Computed values

InScY<sub>2</sub>N<sub>4</sub> in Cmmm, +2.4% (001) biaxial strain by PET-OMat-S (machine-learned potential) -> V/N 14.1 Å³ per atom